Relaxed structures from a DFT study of Sb on Mg's site in Mg3CdTe4 (P-43m)

They can include metastable forms and reference structures, such as a clean host or a free molecule. Learned potentials proposed many of the starting structures, and made any amorphous part.

A periodic cell (Cd6Mg17SbTe24, charge -2, atomic moments summing to 0.5 μB), relaxed in r2SCAN+rVV10 with forces of up to 0.11 eV/Å left:
48
Lattice="6.4584 -6.4584 6.4584 6.4584 -6.4584 -6.4584 6.4584 12.9167 0" pbc="T T T"
Te 8.079 -5.001 -5.022
Te 11.273 4.765 -4.864
Mg 9.473 -0.253 -3.323
Mg 12.972 3.232 -3.257
Mg 9.571 -6.431 -3.225
Mg 6.496 3.178 -3.236
Mg 9.752 6.476 -3.218
Mg 12.82 -3.108 -3.09
Sb 8.036 -2.766 -2.825
Te 4.902 -4.76 -1.79
Te 11.309 1.59 -1.794
Te 4.723 1.659 -1.711
Te 8.156 4.769 -1.679
Te 11.248 -4.863 -1.62
Te 14.556 -1.59 -1.566
Te 14.517 4.818 -1.589
Te 8.42 -0.745 -0.761
Mg 9.431 -3.271 -0.183
Mg 9.677 3.074 -0.06
Cd 6.513 6.425 -0.085
Cd 12.751 6.493 -0.077
Mg 9.743 9.599 -0.131
Mg 9.71 -9.648 0.048
Cd 12.779 -6.56 0.048
Mg 16.138 -3.305 -0.024
Cd 12.804 0.007 0.019
Mg 3.149 3.218 -0.004
Cd 6.07 0.266 0.306
Te 4.87 4.82 1.539
Te 8.023 -4.886 1.607
Te 14.518 -4.885 1.581
Te 11.285 -1.773 1.624
Te 14.544 1.584 1.604
Te 11.231 4.751 1.587
Te 8.11 8.084 1.561
Te 11.359 -8.248 1.721
Te 4.695 -1.708 1.708
Te 8.017 1.806 1.826
Mg 9.713 -6.547 3.092
Mg 9.651 -0.073 3.129
Mg 6.454 -3.262 3.218
Mg 12.905 3.181 3.165
Mg 9.653 6.417 3.175
Te 14.554 4.757 4.73
Te 8.045 -1.623 4.798
Te 11.269 1.572 4.757
Te 11.216 8.074 4.779
Cd 12.855 6.35 6.317

A periodic cell (Cd12Mg35SbTe48, charge +1), relaxed in r2SCAN+rVV10:
96
Lattice="6.4584 12.9167 6.4584 6.4584 6.4584 -12.9167 -6.4584 12.9167 -6.4584" pbc="T T T"
Te 1.634 17.738 -14.559
Mg 3.236 16.154 -12.913
Mg 3.279 22.566 -12.872
Cd 0.054 19.307 -12.839
Te 4.745 11.397 -11.394
Te 1.631 14.56 -11.296
Te -1.648 17.716 -11.262
Te 4.825 17.746 -11.283
Te 1.64 21.014 -11.266
Te 4.833 24.21 -11.279
Sb 6.455 9.674 -9.692
Mg 0.013 16.143 -9.682
Mg 6.463 16.167 -9.687
Mg 3.24 19.37 -9.673
Mg 0.006 22.609 -9.667
Mg 6.456 22.597 -9.692
Mg 3.233 25.83 -9.677
Mg 6.46 29.048 -9.69
Mg 3.183 12.967 -9.65
Te 1.634 11.276 -8.103
Te -1.623 14.536 -8.113
Te 4.823 14.571 -8.098
Te 1.636 17.74 -8.093
Te 8.097 17.746 -8.089
Te 4.826 21.014 -8.093
Te 1.64 24.203 -8.089
Te 8.08 24.207 -8.106
Te 4.82 27.475 -8.095
Te 4.723 7.98 -7.973
Te 8.167 11.389 -7.996
Cd 0.014 12.926 -6.46
Mg -3.163 16.189 -6.516
Mg 9.686 16.15 -6.464
Cd 0.014 19.388 -6.466
Cd 6.452 19.375 -6.463
Mg 3.23 22.602 -6.46
Mg 9.637 22.567 -6.51
Cd 6.448 25.836 -6.463
Mg 3.175 9.73 -6.402
Cd 6.402 12.995 -6.387
Mg 3.228 16.161 -6.449
Te -4.72 14.443 -4.948
Te 1.625 8.079 -4.812
Te -1.613 11.268 -4.848
Te 4.828 11.28 -4.811
Te 1.643 14.553 -4.826
Te 8.11 14.571 -4.803
Te -1.619 17.742 -4.826
Te 4.829 17.745 -4.823
Te 11.286 17.736 -4.82
Te 1.643 21.006 -4.827
Te 8.094 21.01 -4.822
Te 4.829 24.195 -4.832
Mg 9.629 19.318 -3.26
Mg -3.173 19.421 -3.271
Mg 0.002 22.596 -3.251
Mg 3.237 6.462 -3.225
Mg 0.009 9.695 -3.23
Mg -3.167 12.864 -3.201
Mg 3.225 12.922 -3.219
Mg 0.016 16.148 -3.231
Mg 6.441 16.145 -3.222
Mg 3.229 19.371 -3.231
Mg 6.449 22.601 -3.236
Mg 3.233 25.824 -3.247
Te -1.651 8.111 -1.658
Te 1.651 24.174 -1.66
Te 1.632 4.815 -1.646
Te 4.822 8.096 -1.634
Te 1.634 11.284 -1.634
Te 4.818 14.548 -1.634
Te -1.628 14.556 -1.643
Te 1.637 17.74 -1.637
Te 8.074 17.723 -1.618
Te -1.624 21.023 -1.628
Te 4.827 21.006 -1.645
Cd 0.065 6.541 -0.075
Mg 3.24 9.702 -0.005
Cd 0.009 12.919 0.005
Cd 6.456 12.918 -0.004
Mg 3.225 16.142 -0.005
Mg 9.68 16.131 0.003
Cd 0.015 19.378 -0.003
Cd 6.442 19.374 0.001
Mg 3.236 22.59 -0.009
Te 1.643 8.11 1.641
Te 4.828 11.284 1.633
Te 8.091 14.543 1.638
Te 1.636 14.554 1.635
Te 4.816 17.734 1.631
Te 1.642 21.015 1.634
Mg 3.222 12.908 3.215
Mg 6.454 16.141 3.208
Mg 3.226 19.369 3.215
Te 4.818 14.552 4.809
Cd 6.41 12.845 6.378

A periodic cell (Cd12Mg35SbTe48, charge -1), relaxed in r2SCAN+rVV10:
96
Lattice="6.4584 12.9167 6.4584 6.4584 6.4584 -12.9167 -6.4584 12.9167 -6.4584" pbc="T T T"
Mg 3.211 19.326 -16.114
Te 4.773 21.042 -14.564
Te 1.553 17.767 -14.534
Cd -0.176 19.451 -12.985
Cd 6.326 25.892 -13.017
Cd -0.012 12.94 -12.922
Mg 3.179 16.176 -12.944
Cd 6.407 19.41 -12.921
Mg 3.257 22.534 -12.756
Te 4.729 11.463 -11.43
Te 1.631 14.567 -11.289
Te -1.663 17.745 -11.278
Te 4.792 17.745 -11.295
Te 1.564 20.945 -11.26
Te 8.075 21.014 -11.281
Te 8.014 27.467 -11.34
Te 4.87 24.216 -11.231
Sb 7.197 10.352 -10.12
Mg 9.361 12.593 -9.955
Mg 0.005 9.696 -9.694
Mg 3.193 12.932 -9.659
Mg -0.007 16.158 -9.718
Mg 6.435 16.163 -9.701
Mg 3.208 19.365 -9.687
Mg 9.661 19.362 -9.7
Mg 6.477 22.612 -9.652
Mg 3.215 25.84 -9.692
Mg 9.624 25.853 -9.737
Mg 6.432 29.081 -9.71
Mg 3.248 6.479 -9.613
Te 4.836 8.178 -8.196
Te -1.646 14.572 -8.154
Te 1.617 11.285 -8.076
Te 4.804 14.572 -8.084
Te 1.628 17.732 -8.103
Te 8.074 17.733 -8.094
Te 4.815 21.004 -8.1
Te 11.26 21.005 -8.113
Te 1.616 24.207 -8.106
Te 8.098 24.215 -8.078
Te 4.806 27.484 -8.095
Te 8.311 11.562 -7.611
Mg 3.234 9.598 -6.516
Cd -0.04 12.948 -6.493
Mg 9.692 16.061 -6.535
Mg -3.217 16.198 -6.478
Cd 12.836 19.297 -6.493
Cd 0.029 19.42 -6.494
Mg 3.23 22.622 -6.478
Mg 9.679 22.586 -6.455
Cd -0.019 6.488 -6.445
Mg 3.204 16.154 -6.45
Cd 6.46 19.381 -6.449
Cd 6.313 13.011 -6.274
Te -4.654 14.356 -5.042
Te -1.657 11.295 -4.864
Te -1.548 17.731 -4.887
Te 1.611 8.106 -4.803
Te 4.729 11.245 -4.785
Te 1.613 14.548 -4.829
Te 8.079 14.624 -4.756
Te 11.205 17.703 -4.845
Te 4.799 17.755 -4.825
Te 1.644 21.035 -4.841
Te 8.093 20.998 -4.812
Te 4.822 24.204 -4.837
Mg -0.021 9.735 -3.271
Mg 3.201 6.456 -3.235
Mg 6.442 9.69 -3.24
Mg 3.185 12.925 -3.213
Mg 0.002 16.155 -3.228
Mg 6.426 16.195 -3.19
Mg 3.203 19.384 -3.231
Mg -0.063 22.549 -3.236
Mg 3.209 25.821 -3.234
Te -1.789 20.908 -1.833
Te -1.724 8.181 -1.743
Te 1.594 24.161 -1.684
Te 1.595 4.848 -1.641
Te 4.799 8.103 -1.646
Te 1.585 11.309 -1.627
Te 4.791 14.563 -1.632
Te 1.606 17.763 -1.627
Te 8.062 17.753 -1.601
Te 4.805 21.024 -1.647
Cd -0.046 6.589 -0.117
Mg 3.215 9.722 -0.025
Cd 6.442 12.928 -0.007
Mg 3.2 16.166 0.003
Mg 9.666 16.152 0.009
Mg 3.189 22.607 -0.014
Te 1.584 8.158 1.57
Te 4.812 11.29 1.62
Te 8.073 14.549 1.637
Te 4.798 17.752 1.634
Mg 6.442 16.156 3.226

A periodic cell (Cd12Mg35SbTe48, charge -2, atomic moments summing to 0.4 μB), relaxed in r2SCAN+rVV10:
96
Lattice="6.4584 12.9167 6.4584 6.4584 6.4584 -12.9167 -6.4584 12.9167 -6.4584" pbc="T T T"
Cd 0.061 19.371 -19.303
Te 1.503 21.065 -17.658
Mg 3.124 19.401 -16.226
Te 1.603 17.743 -14.562
Te 2.487 24.682 -13.67
Cd -0.116 19.43 -13.03
Cd 6.391 12.927 -12.939
Mg 3.2 16.162 -12.932
Cd 6.325 25.865 -12.941
Mg 3.489 22.409 -12.656
Te 4.685 11.345 -11.402
Te 1.579 14.59 -11.3
Te 4.816 17.726 -11.274
Te -1.658 17.761 -11.295
Te 1.614 20.916 -11.263
Te 8.052 27.473 -11.316
Te 5.01 24.178 -11.064
Mg 3.146 25.888 -9.813
Mg 0.028 9.701 -9.693
Mg 9.548 12.792 -9.674
Mg -3.219 12.93 -9.702
Mg 3.221 12.961 -9.728
Mg 6.455 16.132 -9.68
Mg -0.032 16.18 -9.685
Mg 0.032 22.59 -9.711
Mg 9.654 25.86 -9.705
Mg 6.429 29.083 -9.708
Mg 3.292 6.464 -9.629
Mg 3.209 19.328 -9.648
Mg 6.585 22.542 -9.55
Sb 6.947 11.048 -9.296
Te 4.887 8.19 -8.231
Te 1.675 11.276 -8.095
Te -1.653 14.569 -8.097
Te 4.72 14.663 -8.098
Te 8.088 17.718 -8.08
Te 4.827 20.97 -8.065
Te 1.643 24.216 -8.121
Te 4.772 27.47 -8.14
Te 1.579 17.754 -8.039
Te 8.148 24.219 -8.033
Cd 6.056 12.382 -6.994
Mg 3.259 9.561 -6.508
Cd 0.003 12.905 -6.501
Mg 9.696 22.524 -6.466
Mg 3.232 22.617 -6.48
Cd 6.427 25.868 -6.496
Mg 9.615 16.04 -6.408
Mg -3.323 16.052 -6.389
Mg 3.179 16.181 -6.393
Cd 6.46 19.33 -6.418
Cd -0.073 19.386 -6.411
Te 7.891 14.521 -4.873
Te 11.237 17.711 -4.856
Te 1.604 8.081 -4.808
Te 4.76 11.207 -4.8
Te -1.653 11.307 -4.847
Te 1.589 14.547 -4.801
Te -1.687 17.706 -4.817
Te 4.789 17.762 -4.764
Te 1.631 21.026 -4.84
Te 8.094 20.973 -4.8
Te 4.832 24.201 -4.84
Mg -0.014 9.727 -3.254
Mg 3.195 6.43 -3.216
Mg 3.236 12.932 -3.245
Mg -0.047 16.156 -3.197
Mg 6.491 16.162 -3.216
Mg 3.19 19.401 -3.201
Mg 0.028 22.646 -3.234
Te -1.661 8.14 -1.682
Te 4.814 8.092 -1.655
Te -1.638 14.469 -1.656
Te -1.643 21.083 -1.725
Te 1.659 24.218 -1.654
Te 1.613 4.803 -1.61
Te 1.656 11.278 -1.647
Te 4.797 14.581 -1.629
Te 1.584 17.765 -1.61
Te 8.079 17.766 -1.606
Te 4.819 21.035 -1.639
Mg 3.224 9.669 -0.005
Cd 0.005 12.877 -0.006
Cd 6.453 12.932 -0.037
Mg 3.188 16.155 0.007
Mg 9.678 16.152 -0.009
Cd 6.427 19.382 0.015
Mg 3.21 22.616 -0.001
Te 1.611 8.094 1.611
Te 4.837 11.278 1.597
Te 1.649 14.51 1.645
Te 8.078 14.556 1.627
Te 4.792 17.736 1.646
Mg 3.24 12.862 3.234
Mg 6.435 16.137 3.249
Te 4.836 14.487 4.815

A periodic cell (Cd12Mg35SbTe48, atomic moments summing to 0.4 μB), relaxed in r2SCAN+rVV10:
96
Lattice="6.4584 12.9167 6.4584 6.4584 6.4584 -12.9167 -6.4584 12.9167 -6.4584" pbc="T T T"
Mg 0.005 16.151 -16.144
Te 4.802 27.462 -14.556
Te 1.64 17.748 -14.54
Te 4.83 21.037 -14.526
Mg 3.163 22.668 -12.978
Cd 0.015 12.928 -12.924
Mg -3.221 16.141 -12.911
Mg 3.245 16.16 -12.898
Cd 6.468 19.399 -12.9
Cd 6.449 25.846 -12.918
Cd 0.084 19.314 -12.783
Te 4.675 11.555 -11.472
Te 1.629 14.579 -11.284
Te 4.84 17.752 -11.269
Te 4.804 24.2 -11.311
Te -1.639 17.706 -11.233
Te 1.682 21.036 -11.247
Sb 5.939 9.197 -10.171
Mg 0.025 9.698 -9.675
Mg -3.21 12.911 -9.688
Mg 0.028 16.15 -9.663
Mg 6.472 16.163 -9.668
Mg 3.259 19.384 -9.66
Mg 0.018 22.621 -9.672
Mg 6.433 22.611 -9.716
Mg 3.24 25.839 -9.697
Mg 9.626 12.857 -9.62
Mg 3.203 13.007 -9.622
Te 7.969 11.172 -8.207
Te 1.658 11.296 -8.077
Te -1.609 14.549 -8.105
Te 4.851 14.579 -8.054
Te 1.653 17.751 -8.077
Te 8.113 17.757 -8.075
Te 4.846 21.022 -8.073
Te 1.656 24.214 -8.078
Te 8.063 24.201 -8.132
Te 4.828 27.476 -8.096
Te 4.654 7.915 -7.807
Cd 0.015 6.455 -6.454
Mg -3.211 9.682 -6.452
Cd 6.535 12.866 -6.514
Mg -3.131 16.223 -6.501
Mg 9.666 22.621 -6.489
Cd 0.017 12.941 -6.444
Mg 9.703 16.149 -6.44
Mg 3.248 16.166 -6.432
Cd 0.02 19.393 -6.449
Cd 6.485 19.395 -6.437
Mg 3.25 22.619 -6.445
Mg 3.191 9.76 -6.344
Te -4.592 14.402 -5.004
Te 1.616 8.094 -4.784
Te -1.603 11.278 -4.835
Te 4.86 11.328 -4.793
Te 8.101 14.545 -4.831
Te 1.647 14.567 -4.805
Te -1.614 17.781 -4.797
Te 4.846 17.761 -4.807
Te 11.307 17.764 -4.818
Te 1.664 21.01 -4.822
Te 8.132 21.029 -4.799
Te 4.856 24.207 -4.818
Mg 0.011 3.236 -3.224
Mg -3.232 6.462 -3.231
Mg 3.252 6.479 -3.222
Mg 0.011 9.72 -3.218
Mg -3.153 12.883 -3.176
Mg 3.241 12.935 -3.207
Mg 6.458 16.122 -3.237
Mg 0.005 16.158 -3.217
Mg 9.673 19.344 -3.205
Mg 3.247 19.383 -3.211
Mg -0.011 22.567 -3.245
Te -1.649 8.137 -1.663
Te 1.661 24.139 -1.684
Te 1.649 4.841 -1.635
Te 4.84 8.109 -1.625
Te 1.645 11.299 -1.616
Te 4.828 14.562 -1.614
Te 8.072 17.702 -1.626
Te 1.643 17.751 -1.624
Te 4.85 21.018 -1.627
Cd 0.099 6.6 -0.071
Cd 0.032 25.774 -0.066
Mg 3.256 9.713 0.011
Cd 6.476 12.931 0.009
Mg 3.238 16.16 0.014
Te 4.844 11.3 1.647
Te 4.835 17.75 1.648
Te 1.638 21.019 1.635
Te 1.681 8.127 1.667
Te 1.652 14.563 1.65
Te 8.11 14.555 1.654
Mg 3.247 12.93 3.243
Te 4.847 14.564 4.841

A periodic cell (Cd12Mg35SbTe48, charge +2, atomic moments summing to 0.6 μB), relaxed in r2SCAN+rVV10:
96
Lattice="6.4584 12.9167 6.4584 6.4584 6.4584 -12.9167 -6.4584 12.9167 -6.4584" pbc="T T T"
Te 1.64 17.724 -14.556
Te 4.831 27.468 -14.532
Mg 3.253 16.155 -12.9
Mg 3.3 22.531 -12.857
Cd 0.107 19.298 -12.825
Te 4.808 11.379 -11.373
Te 1.642 14.552 -11.295
Te -1.638 17.735 -11.282
Te 4.83 17.761 -11.285
Te 1.642 21.023 -11.252
Te 4.83 24.216 -11.291
Sb 6.461 9.702 -9.695
Mg 0.015 16.148 -9.677
Mg 6.469 16.196 -9.682
Mg 3.249 19.373 -9.662
Mg 6.465 22.603 -9.688
Mg 3.235 25.825 -9.67
Mg 6.466 29.032 -9.689
Mg 3.181 12.983 -9.622
Mg 0.011 22.613 -9.646
Te 1.636 11.281 -8.107
Te -1.633 14.538 -8.095
Te 4.831 14.585 -8.103
Te 1.636 17.744 -8.091
Te 8.108 17.763 -8.084
Te 4.831 21.026 -8.093
Te 1.645 24.206 -8.081
Te 8.1 24.221 -8.09
Te 4.822 27.473 -8.096
Te 4.798 8.031 -8.027
Te 8.128 11.356 -8.022
Cd 0.027 12.936 -6.452
Mg -3.151 16.215 -6.51
Mg 9.685 16.155 -6.468
Cd 0.024 19.395 -6.459
Cd 6.45 19.383 -6.466
Mg 9.632 22.545 -6.516
Mg 3.23 22.602 -6.454
Cd 6.442 25.837 -6.458
Mg 3.229 29.05 -6.461
Mg 3.177 9.768 -6.398
Cd 6.367 13.019 -6.366
Mg 3.234 16.176 -6.444
Te -4.787 14.488 -4.891
Te 1.648 8.085 -4.831
Te -1.627 11.295 -4.844
Te 4.836 11.279 -4.802
Te 1.66 14.554 -4.829
Te 8.119 14.561 -4.813
Te -1.608 17.737 -4.818
Te 11.293 17.729 -4.815
Te 4.843 17.752 -4.82
Te 1.643 21.014 -4.813
Te 8.091 21.026 -4.818
Te 4.827 24.199 -4.828
Mg 9.628 19.323 -3.304
Mg -3.149 19.433 -3.295
Mg 3.255 6.475 -3.227
Mg 0.021 9.706 -3.238
Mg -3.158 12.862 -3.156
Mg 3.236 12.934 -3.21
Mg 0.041 16.148 -3.229
Mg 6.461 16.158 -3.225
Mg 3.236 19.375 -3.231
Mg 0.002 22.602 -3.238
Mg 6.439 22.609 -3.233
Mg 3.234 25.831 -3.249
Te 1.649 4.813 -1.655
Te -1.637 8.109 -1.65
Te 4.826 8.097 -1.624
Te 1.641 11.287 -1.637
Te -1.614 14.562 -1.645
Te 4.839 14.562 -1.638
Te 1.65 17.742 -1.636
Te 8.108 17.753 -1.622
Te 4.828 21.015 -1.642
Te 1.655 24.195 -1.637
Cd 0.142 6.582 -0.102
Mg 3.259 9.723 -0.004
Cd 0.026 12.922 0.009
Cd 6.463 12.926 -0.004
Mg 3.239 16.146 -0.006
Cd 0.036 19.375 -0.001
Cd 6.446 19.383 -0.006
Mg 3.241 22.59 -0.002
Te 4.841 11.295 1.643
Te 1.642 14.567 1.635
Te 8.103 14.552 1.634
Te 4.83 17.743 1.625
Te 1.653 21.013 1.639
Te 1.658 8.133 1.655
Mg 3.225 12.918 3.208
Mg 6.465 16.148 3.192
Mg 3.243 19.368 3.213
Te 4.827 14.569 4.801
Cd 6.366 12.835 6.36

A periodic cell (Cd6Mg17SbTe24, charge -1), relaxed in r2SCAN+rVV10 with forces of up to 0.16 eV/Å left:
48
Lattice="6.4584 -6.4584 6.4584 6.4584 -6.4584 -6.4584 6.4584 12.9167 0" pbc="T T T"
Te 8.141 -4.983 -4.958
Te 11.334 4.829 -4.851
Te 11.266 -1.552 -4.837
Te 8.113 1.689 -4.796
Sb 5.653 -3.739 -3.856
Mg 9.794 6.6 -3.34
Mg 9.605 -0.036 -3.153
Mg 6.445 3.253 -3.205
Mg 12.91 3.256 -3.182
Mg 9.635 -6.496 -3.13
Te 11.235 -4.721 -1.691
Te 8.015 -1.686 -1.697
Te 14.538 -1.639 -1.651
Te 11.232 1.65 -1.653
Te 8.136 4.866 -1.718
Te 8.204 11.158 -1.744
Te 4.855 1.683 -1.553
Te 14.668 4.636 -1.551
Te 11.177 7.825 -1.307
Cd 13.008 -6.262 -0.123
Cd 12.819 -0.047 -0.063
Mg 16.148 -3.197 0.02
Mg 9.611 -3.13 -0.041
Cd 6.583 -0.033 -0.034
Mg 3.223 3.278 0.03
Mg 9.667 3.273 -0.028
Cd 6.513 6.444 -0.047
Cd 6.668 -6.616 0.086
Mg 3.257 -3.215 0.095
Mg 9.943 -9.944 0.287
Te 11.068 -7.657 1.343
Te 14.417 1.561 1.609
Te 8.101 1.68 1.637
Te 8.084 -4.753 1.667
Te 11.247 -1.646 1.651
Te 4.824 -1.543 1.655
Te 11.278 4.8 1.658
Te 8.05 8.109 1.659
Mg 6.409 -3.187 3.216
Mg 9.681 0.025 3.217
Mg 12.874 3.177 3.223
Mg 6.426 3.276 3.172
Mg 9.668 6.463 3.202
Mg 9.686 -6.324 3.299
Te 8.085 -1.614 4.815
Te 11.329 8.025 4.779
Te 11.258 1.627 4.855
Cd 12.991 6.314 6.305

A periodic cell (Cd12Mg35SbTe48, charge -1), relaxed in r2SCAN+rVV10:
96
Lattice="6.4584 12.9167 6.4584 6.4584 6.4584 -12.9167 -6.4584 12.9167 -6.4584" pbc="T T T"
Mg 3.227 25.747 -16.045
Te 1.661 17.705 -14.553
Mg 3.233 22.682 -12.953
Mg 3.258 16.102 -12.917
Cd 0.093 19.334 -12.854
Mg 3.508 9.415 -12.667
Te 4.641 11.66 -11.529
Te 1.623 14.554 -11.288
Te -1.625 17.707 -11.279
Te 4.864 17.699 -11.296
Te 1.708 21.012 -11.274
Te 4.883 24.164 -11.263
Sb 5.723 9.139 -10.357
Mg -0.007 16.118 -9.691
Mg 6.487 16.097 -9.696
Mg 3.256 19.324 -9.704
Mg 0.034 22.584 -9.705
Mg 6.522 22.577 -9.665
Mg 3.289 25.808 -9.687
Mg 6.492 29.014 -9.697
Mg 3.223 13.008 -9.615
Mg 9.715 25.722 -9.64
Te 8.072 11.158 -8.181
Te 1.668 11.261 -8.102
Te -1.623 14.518 -8.111
Te 1.66 17.69 -8.107
Te 8.121 17.697 -8.098
Te 4.845 20.964 -8.122
Te 1.68 24.168 -8.099
Te 4.911 27.396 -8.079
Te 4.902 14.534 -8.035
Te 8.25 23.986 -8.029
Te 4.643 7.887 -7.862
Cd 6.647 12.829 -6.525
Cd 0.015 12.893 -6.474
Mg -3.186 16.144 -6.475
Mg 3.252 16.102 -6.456
Mg 9.719 16.098 -6.461
Cd 0.022 19.326 -6.478
Cd 6.434 19.302 -6.484
Mg 3.281 22.569 -6.472
Cd 6.62 25.714 -6.522
Mg 3.288 29.027 -6.505
Mg 3.238 9.734 -6.383
Te -4.705 14.344 -5.033
Te 11.348 17.685 -4.869
Te 1.687 20.947 -4.866
Te 4.886 24.177 -4.867
Te 1.636 8.082 -4.815
Te -1.622 11.264 -4.848
Te 4.902 11.309 -4.825
Te 1.648 14.517 -4.822
Te 8.14 14.521 -4.809
Te -1.617 17.728 -4.821
Te 4.829 17.684 -4.81
Te 8.009 20.936 -4.823
Mg 3.252 6.446 -3.254
Mg 0.005 9.692 -3.255
Mg 9.77 19.399 -3.346
Mg 0.029 22.524 -3.301
Mg 3.275 25.784 -3.267
Mg -3.203 12.886 -3.216
Mg 3.268 12.89 -3.237
Mg 0.008 16.113 -3.24
Mg 6.484 16.1 -3.227
Mg 3.257 19.337 -3.221
Mg 6.465 22.583 -3.227
Te 1.664 4.801 -1.66
Te -1.617 8.098 -1.681
Te 4.86 8.064 -1.656
Te 1.66 11.259 -1.651
Te 8.17 17.685 -1.712
Te 1.726 24.048 -1.742
Te -1.631 14.543 -1.633
Te 4.841 14.523 -1.629
Te 1.646 17.71 -1.638
Te -1.592 20.989 -1.648
Te 4.87 20.956 -1.632
Cd 0.052 25.677 -0.156
Cd 0.159 6.578 -0.068
Cd 6.568 19.315 -0.056
Mg 3.281 9.678 -0.027
Cd 0.012 12.902 -0.024
Cd 6.518 12.906 -0.016
Mg 3.253 16.127 0.001
Cd 0.022 19.361 0.008
Mg 3.266 22.526 0.009
Te 4.876 11.258 1.6
Te 1.658 14.516 1.617
Te 8.154 14.532 1.616
Te 4.879 17.724 1.598
Te 1.752 8.099 1.665
Te 1.69 20.942 1.667
Mg 3.242 12.86 3.192
Mg 6.487 16.115 3.192
Te 4.887 14.46 4.74

A periodic cell (Cd12Mg35SbTe48, charge -1), relaxed in r2SCAN+rVV10:
96
Lattice="6.4584 12.9167 6.4584 6.4584 6.4584 -12.9167 -6.4584 12.9167 -6.4584" pbc="T T T"
Mg 0.032 16.117 -16.149
Mg 3.212 25.781 -16.052
Te 4.825 14.543 -14.546
Te 1.649 17.723 -14.533
Te 4.819 21.017 -14.545
Cd 0.091 12.878 -12.957
Mg 3.193 22.704 -12.981
Mg 3.244 16.124 -12.902
Cd 0.118 19.307 -12.763
Te 4.67 11.461 -11.465
Te 1.641 14.546 -11.268
Te 4.844 17.724 -11.281
Te 4.835 24.196 -11.29
Te -1.626 17.675 -11.228
Te 1.717 21.044 -11.25
Sb 5.724 8.992 -10.156
Mg 3.531 6.73 -9.947
Mg -0.001 9.679 -9.679
Mg 0.004 16.097 -9.651
Mg 6.467 16.115 -9.688
Mg 3.252 19.352 -9.678
Mg 0.025 22.61 -9.693
Mg 6.462 22.59 -9.712
Mg 3.265 25.841 -9.688
Mg 3.235 12.948 -9.639
Te 8.036 11.204 -8.195
Te 1.657 11.26 -8.081
Te -1.635 14.519 -8.078
Te 4.871 14.532 -8.058
Te 1.654 17.709 -8.093
Te 8.099 17.721 -8.097
Te 4.839 20.994 -8.107
Te 8.138 24.141 -8.145
Te 1.669 24.2 -8.092
Te 4.867 27.451 -8.082
Te 4.591 7.845 -7.651
Cd 0.148 6.414 -6.55
Cd 6.618 12.866 -6.512
Mg 3.245 16.107 -6.457
Mg 9.695 16.107 -6.472
Mg -3.208 16.152 -6.452
Cd 0.004 19.348 -6.475
Cd 6.424 19.319 -6.465
Mg 3.265 22.599 -6.468
Cd 0.008 12.895 -6.448
Mg 9.718 22.512 -6.445
Mg 3.201 9.773 -6.302
Te -4.715 14.345 -5.002
Te 11.349 17.665 -4.892
Te 1.675 20.969 -4.865
Te 8.006 21.011 -4.872
Te 4.874 24.197 -4.856
Te 1.606 8.086 -4.766
Te -1.623 11.252 -4.825
Te 4.892 11.352 -4.791
Te 1.638 14.537 -4.812
Te 8.116 14.554 -4.804
Te -1.632 17.748 -4.818
Te 4.82 17.694 -4.81
Mg 0.024 22.557 -3.302
Mg 3.267 25.833 -3.284
Mg 3.252 6.454 -3.234
Mg -0.013 9.69 -3.2
Mg -3.198 12.885 -3.207
Mg 3.264 12.936 -3.211
Mg -0.005 16.136 -3.235
Mg 6.512 16.169 -3.199
Mg 3.247 19.355 -3.227
Te 8.24 17.818 -1.813
Te 1.716 24.104 -1.76
Te -1.601 21.017 -1.662
Te 1.652 4.807 -1.642
Te 4.846 8.094 -1.646
Te 1.65 11.29 -1.638
Te 4.85 14.579 -1.625
Te 1.635 17.731 -1.635
Te 4.859 20.969 -1.636
Mg 9.7 16.202 -0.08
Cd 0.039 25.693 -0.138
Cd 0.101 6.51 -0.015
Mg 3.251 9.692 -0.013
Cd 0 12.922 -0.006
Cd 6.497 12.935 -0.011
Mg 3.248 16.161 0.01
Cd 0.003 19.384 -0.002
Mg 3.259 22.57 -0.021
Te 4.854 11.281 1.604
Te 1.655 14.541 1.625
Te 8.141 14.581 1.598
Te 4.899 17.755 1.582
Te 1.675 20.992 1.631
Te 1.702 8.103 1.657
Mg 3.239 12.889 3.212
Mg 6.471 16.132 3.205
Mg 3.277 19.341 3.206
Te 4.857 14.508 4.784

A periodic cell (Cd6Mg17SbTe24, charge -1), relaxed in r2SCAN+rVV10 with forces of up to 0.16 eV/Å left:
48
Lattice="6.4584 -6.4584 6.4584 6.4584 -6.4584 -6.4584 6.4584 12.9167 0" pbc="T T T"
Cd 6.531 -6.382 -6.365
Te 11.267 4.798 -4.867
Te 8.039 -4.736 -4.754
Te 8.084 1.611 -4.846
Mg 9.64 -6.405 -3.329
Mg 12.899 3.194 -3.292
Mg 9.659 6.359 -3.256
Mg 12.891 -3.162 -3.22
Mg 9.679 -0.03 -3.242
Mg 6.441 3.189 -3.231
Sb 5.675 -2.654 -2.632
Te 11.264 -4.794 -1.689
Te 14.58 -1.608 -1.659
Te 11.293 1.608 -1.655
Te 14.546 4.792 -1.738
Te 4.853 1.632 -1.594
Te 8.057 4.767 -1.628
Te 8.198 -1.514 -1.422
Te 11.136 7.728 -1.376
Cd 12.992 -6.427 -0.157
Mg 3.401 -3.058 -0.199
Mg 16.098 3.139 -0.15
Mg 16.144 -3.249 -0.031
Cd 12.94 -0.009 -0.008
Mg 3.196 3.141 0.048
Mg 9.704 3.207 -0.022
Cd 6.538 6.493 0.05
Cd 6.667 -6.566 0.112
Mg 9.687 -3.328 0.073
Cd 6.474 0.087 0.123
Te 11.07 -7.91 1.264
Te 11.31 -1.653 1.619
Te 14.572 1.623 1.638
Te 4.822 4.842 1.599
Te 11.302 4.766 1.623
Te 8.173 8.191 1.575
Te 4.861 -1.623 1.682
Te 8.14 1.71 1.724
Te 8.188 -4.912 1.783
Mg 9.693 6.47 3.136
Mg 6.467 -3.279 3.22
Mg 9.705 -0.036 3.214
Mg 12.876 3.163 3.233
Mg 9.854 -6.705 3.419
Te 8.144 -1.693 4.785
Te 11.279 1.569 4.841
Te 14.41 4.794 4.836
Te 11.302 8.015 4.784
